Simulation summary

At the HSE06 ΔSCF on r²SCAN+rVV10 geometries level, an F atom (in F4S, which has no bond to the surface; bonded to S; F-S 1.55 Å; one of 2 alike) of reacted SF6 (split into F4S (with no bond to the surface) and 2 × F (on Si)) on (2×1)-reconstructed Si(100) surface with each dimer atom capped by one F (coverage 0.85 × 10¹⁴ cm⁻²) (remark: not checked against measurements; other products may be lower; less sure, as electrons probably drifted into a level that the hole pulls down) shows a core-level F 1s binding-energy shift (relative to F bonded to S in gaseous SF6) of -0.56 eV. At the r2SCAN level, an O atom (bonded to 1 In and 2 Ga; 2.96 Å from the defect) at an O vacancy holding one H (charge -1; as H on metal; the missing O was bonded to 1 In and 2 Ga; nearest metals Ga at 1.9 Å, Ga at 1.9 Å, Zn at 3.0 Å, Ga at 3.1 Å and Ga at 3.2 Å) in amorphous In-Ga-Zn oxide (In:Ga:Zn = 1:2:1) (remark: not checked against measurements; a learned potential made the glass; it may ionize in a larger cell; metals trap two of the electrons, and in HSE06 such forms are almost never as stable as charge +1; includes a lasting rearrangement of the glass; without the cell's charged background, about 0.2 eV higher per unit of positive charge; with the core hole its sign may differ) shows an initial-state O 1s binding-energy shift (relative to its element's mean in the defect-free film) of -0.06 eV and an initial-state O 1s binding-energy shift (relative to the same atom without the defect) of 0.02 eV. At the PBE0-D3(BJ)//ωB97X-D3(BJ) level, the gas-phase dissociation Cr(CO)5(PH3) → Cr(CO)5 + PH3 (remark: not checked against measurements) shows a bond dissociation energy at 0 K of 1.59 eV. According to ωB97X-D3(BJ), the gas-phase ligand-exchange reaction WBr5 + SiH(CH3)3 → WHBr4 + SiBr(CH3)3 has a reaction entropy at 298 K and 1 bar of 9.2 J/(mol K) and a zero-point contribution to the reaction enthalpy of 1.1 kJ/mol.